With DFT-PBEsol, we obtain for Sc2PbSnO6 (space group R3, rhombohedral) (remark: without LO-TO splitting) a highest optical phonon frequency at Γ of 654 1/cm.
Calculations on Mg3Y3PdSi2 (space group P-62m, hexagonal) with DFT-PBEsol (remark: without LO-TO splitting) yield a highest optical phonon frequency at Γ of 311 1/cm.